Computed values

- Zn4Te3Se (P-43m): HSE06 with spin-orbit coupling where it matters, at 300 K HSE06 hole DOS mass 0.77 mₑ
- AgGaTe2 (I-42d): HSE06 with spin-orbit coupling where it matters, at 300 K HSE06 hole DOS mass 0.34 mₑ
- AgAsS2 (R-3): HSE06 with spin-orbit coupling where it matters, at 300 K HSE06 hole DOS mass 5.35 mₑ
- Ag2SnTeSe2 (Cmc2_1): HSE06 with spin-orbit coupling where it matters, at 300 K HSE06 hole DOS mass 0.62 mₑ
- ZnAl2Te4 (I-4): HSE06 with spin-orbit coupling where it matters, at 300 K HSE06 hole DOS mass 0.83 mₑ
- SrPrCuSe3 (Pnma): HSE06 with spin-orbit coupling where it matters, at 300 K (remark: without spin-orbit coupling) HSE06 hole DOS mass 1.90 mₑ
- Zn8Te7Se (P-42m): HSE06 with spin-orbit coupling where it matters, at 300 K HSE06 hole DOS mass 0.67 mₑ
- Ca3Al2P4 (C2/c): HSE06 with spin-orbit coupling where it matters, at 300 K HSE06 hole DOS mass 0.49 mₑ
- Tl2HgSnTe4 (I-42m): HSE06 with spin-orbit coupling where it matters, at 300 K HSE06 hole DOS mass 0.63 mₑ
- zinc-blende AlP (F-43m): HSE06 with spin-orbit coupling where it matters, at 300 K HSE06 hole DOS mass 1.58 mₑ
- CuIn3Sb2Te2 (P-4m2): HSE06 with spin-orbit coupling where it matters, at 300 K HSE06 hole DOS mass 0.37 mₑ
- chalcopyrite CdSiAs2 (I-42d): HSE06 with spin-orbit coupling where it matters, at 300 K HSE06 hole DOS mass 0.30 mₑ
- changchengite (BiIrS): HSE06 with spin-orbit coupling where it matters, at 300 K HSE06 hole DOS mass 1.27 mₑ
- Ag2MgSiTe4 (I-42m): HSE06 with spin-orbit coupling where it matters, at 300 K HSE06 hole DOS mass 0.40 mₑ
- zinc-blende GaP (F-43m): HSE06 with spin-orbit coupling where it matters, at 300 K HSE06 hole DOS mass 0.88 mₑ
- ZB GaAs: HSE06 with spin-orbit coupling where it matters, at 300 K HSE06 hole DOS mass 0.60 mₑ
- MgCd2ZnSe4 (I-4): HSE06 with spin-orbit coupling where it matters, at 300 K HSE06 hole DOS mass 1.18 mₑ
- CuHgInTe3 (Cm): HSE06 with spin-orbit coupling where it matters, at 300 K HSE06 hole DOS mass 0.36 mₑ
- TlPrTe2 (R-3m): HSE06 with spin-orbit coupling where it matters, at 300 K (remark: without spin-orbit coupling) HSE06 hole DOS mass 0.20 mₑ
- AgCuZnSnTe4 (I-4), carriers: holes: HSE06 with spin-orbit coupling where it matters, at 300 K HSE06 hole DOS mass 0.60 mₑ
- AgCuHgGeS4 (I-4), carriers: holes: HSE06 with spin-orbit coupling where it matters, at 300 K HSE06 hole DOS mass 1.50 mₑ
- CuIn2AsTe2 (I-4m2): HSE06 with spin-orbit coupling where it matters, at 300 K HSE06 hole DOS mass 0.36 mₑ
- CuAu-ordered InGaP2 (P-4m2): HSE06 with spin-orbit coupling where it matters, at 300 K HSE06 hole DOS mass 0.51 mₑ
- MgIn2Te4 (I-4): HSE06 with spin-orbit coupling where it matters, at 300 K HSE06 hole DOS mass 0.67 mₑ